We ran r2SCAN+U on Al4Cr2O9 [P-3c1] (at 300 K) and found that its lattice thermal conductivity is 28 W/(m K), its isotopically pure lattice thermal conductivity is 28 W/(m K), its lattice thermal conductivity in 100 nm grains is 14 W/(m K), its lattice thermal diffusivity is 9.1 mm²/s, its isochoric heat capacity is 3.06 MJ/(m³ K) and its heat capacity weighted anharmonic linewidth percent of frequency is 0.66.